Simulation summary

Crystal; System; Theory; Remark; Result
solid Ga(CH2tBu)(acac)(Me) (CH2tBu has SMILES CC(C)(C)[CH2-]); hypothetical P21/c molecular crystal with 4 formula units in the primitive cell, packing taken from the In analog; rev-vdW-DF2; "this method missed its lab check on differences between like compounds; this functional's sublimation energies depend on the pseudopotentials"; "energy of sublimation in the static-lattice approximation 89.6 kJ mol⁻¹; sublimation enthalpy at 298 K, estimated as the static lattice energy magnitude minus 2RT 84.7 kJ mol⁻¹; rigid-molecule static sublimation energy (in-crystal molecular geometry) 97.6 kJ mol⁻¹; ΔE_relax (isolated molecule, crystal geometry → optimized geometry) -8.0 kJ mol⁻¹"
sublimation 1/2 In2(C5H9O2)2(Et)4(s) → InC9H19O2(g) (C5H9O2 has SMILES [O-]CC1CCCO1); hypothetical P21/c molecular crystal with 4 formula units in the primitive cell, packing taken from the Al analog; r2SCAN-D4//rev-vdW-DF2; the same calculation in rev-vdW-DF2 missed its lab check on differences between like compounds; "energy of sublimation in the static-lattice approximation 143.2 kJ mol⁻¹; sublimation enthalpy at 298 K, estimated as the static lattice energy magnitude minus 2RT 138.3 kJ mol⁻¹"
solid Ru(cod)(C7H7F) (C7H7F has SMILES Cc1ccc(F)cc1); molecular crystal in P21/c with Z = 4 in the primitive cell, ordered approximant of a disordered structure; PBE0-D4//rev-vdW-DF2; the same calculation in rev-vdW-DF2 missed its lab check on differences between like compounds; "energy of sublimation in the static-lattice approximation 95.8 kJ mol⁻¹; sublimation enthalpy at 298 K, estimated as the static lattice energy magnitude minus 2RT 90.8 kJ mol⁻¹; D4 London dispersion contribution to the sublimation energy (no vibrations) 105.6 kJ mol⁻¹"
solid Cd(Me)2; molecular crystal, space group P21/c, 4 formula units per primitive cell; rev-vdW-DF2; "this method missed its lab check on differences between like compounds; this functional's sublimation energies depend on the pseudopotentials"; "energy of sublimation in the static-lattice approximation 48.7 kJ mol⁻¹; Δ_subH at 298 K 43.7 kJ mol⁻¹; rigid-molecule static sublimation energy (in-crystal molecular geometry) 49.2 kJ mol⁻¹; ΔE_relax (isolated molecule, crystal geometry → optimized geometry) -0.5 kJ mol⁻¹"
solid Sb4O6 (SMILES [O]1[Sb]2[O][Sb]3[O][Sb]1[O][Sb]([O]2)[O]3); molecular crystal, space group Fd-3m, 2 formula units per primitive cell; r2SCAN+rVV10//rev-vdW-DF2; the same calculation in rev-vdW-DF2 missed its lab check on differences between like compounds; "energy of sublimation in the static-lattice approximation 229.3 kJ mol⁻¹; Δ_subH at 298 K 226.0 kJ mol⁻¹"
solid Sn(C9H18NO)(hmds) (C9H18NO has SMILES CC(C)(C)N=C([O-])C(C)(C)C); molecular crystal, sp. gr. P21/c, Z(primitive) = 4; r2SCAN-D4//rev-vdW-DF2; the same calculation in rev-vdW-DF2 missed its lab check on differences between like compounds; "energy of sublimation in the static-lattice approximation 106.6 kJ mol⁻¹; sublimation enthalpy at 298 K, estimated as the static lattice energy magnitude minus 2RT 101.7 kJ mol⁻¹; D4 London dispersion contribution to the sublimation energy (no vibrations) 78.1 kJ mol⁻¹"
the sublimation 2 VF5(s) → V2F10(g); chain structure, space group Pnma, 8 formula units per primitive cell; PBE0-D4//rev-vdW-DF2; the same calculation in rev-vdW-DF2 missed its lab check on differences between like compounds; "energy of sublimation in the static-lattice approximation 62.4 kJ mol⁻¹; sublimation enthalpy at 298 K, estimated as the static lattice energy magnitude minus 2RT 57.5 kJ mol⁻¹"
solid Rh(C5Me5)(cod); hypothetical P21/c molecular crystal with 4 formula units in the primitive cell, packing taken from the Co analog; rev-vdW-DF2; "this method missed its lab check on differences between like compounds; this functional's sublimation energies depend on the pseudopotentials"; "energy of sublimation in the static-lattice approximation 111.7 kJ mol⁻¹; Δ_subH at 298 K 106.6 kJ mol⁻¹; rigid-molecule static sublimation energy (in-crystal molecular geometry) 114.4 kJ mol⁻¹; ΔE_relax (isolated molecule, crystal geometry → optimized geometry) -2.7 kJ mol⁻¹"
sublimation of 1/2 Ga2Br6(s) to GaBr3(g); molecular crystal, sp. gr. P21/c, Z(primitive) = 2; r2SCAN-D4//rev-vdW-DF2; the same calculation in rev-vdW-DF2 missed its lab check on differences between like compounds; "energy of sublimation in the static-lattice approximation 89.7 kJ mol⁻¹; Δ_subH at 298 K 84.8 kJ mol⁻¹"
sublimation 1/3 Ga3(CH4N)3H6(s) → GaCH6N(g) (CH4N has SMILES C[NH-]); molecular crystal, space group Pna21, 4 formula units per primitive cell; rev-vdW-DF2; "this method missed its lab check on differences between like compounds; this functional's sublimation energies depend on the pseudopotentials"; "energy of sublimation in the static-lattice approximation 133.7 kJ mol⁻¹; sublimation enthalpy at 298 K, estimated as the static lattice energy magnitude minus 2RT 128.7 kJ mol⁻¹"
solid Ti(C6H7N2)2(NMe2)2 (C6H7N2 has SMILES CN=c1cccc[n-]1); molecular crystal, space group Fdd2, 2 formula units per primitive cell; r2SCAN+rVV10//rev-vdW-DF2; the same calculation in rev-vdW-DF2 missed its lab check on differences between like compounds; "energy of sublimation in the static-lattice approximation 131.1 kJ mol⁻¹; sublimation enthalpy at 298 K, estimated as the static lattice energy magnitude minus 2RT 126.2 kJ mol⁻¹"
solid In2(tmeda)(Me)6; hypothetical P21/c molecular crystal with 2 formula units in the primitive cell, packing taken from the Ga analog; r2SCAN-D4//rev-vdW-DF2; "the same calculation in rev-vdW-DF2 missed its lab check on differences between like compounds; the real compound may be bridged, and far less volatile"; "energy of sublimation in the static-lattice approximation 113.4 kJ mol⁻¹; Δ_subH at 298 K 106.7 kJ mol⁻¹; D4 London dispersion contribution to the sublimation energy (no vibrations) 69.1 kJ mol⁻¹"